Si dangling bond (backed by three N) with P in place of the Si near the interface of Si3N4 on the polar faces of GaN, 1.0 Å into the amorphous Si3N4 from interface 2, the N face, (000-1), of GaN against Si3N4
functional: HSE06
remark: one site in one model; the glass itself may hold the carrier; this method missed its lab check
transition level above valence band of GaN (0/-1): 3.12 eV

H interstitial defect near the Al2O3–GaN(0001) interface, 3.7 Å into the amorphous Al2O3 from interface 1, the Ga face, (0001), of GaN against Al2O3, bonded to 1 O at charge +1, bonded to 2 Al at charge -1
functional: r2SCAN
remark: one site in one model; one charge is only metastable; its depth differs with its charge; the same calculation in HSE06 missed its lab check
transition level above valence band of GaN (+1/0): 3.85 eV

near-interface V_N, SiO2 on the polar faces of GaN, 1.3 Å into the GaN from interface 1, the Ga face, (0001), of GaN against SiO2
functional: TASK
remark: one site in one model; a metastable level in HSE06; the defect moves or rebonds away from this site; includes a wider rearrangement of the stack; its rebonding leaves an atom further out short of a bond; the same calculation in HSE06 missed its lab check
transition level above valence band of GaN (+3/+2): 1.44 eV
transition level above valence band of GaN (+2/+1): 1.22 eV

V_N near the interface of coherently strained Al0.25Ga0.75N on GaN(0001), 3.5 Å into the Al0.25Ga0.75N from interface 1, the Ga face, (0001), of GaN against Al0.25Ga0.75N, at a site bonded to 1 Al + 3 Ga
functional: TASK
remark: one site in one model; a metastable level in HSE06; the same calculation in HSE06 missed its lab check
transition level above valence band of GaN (+3/+2): 0.32 eV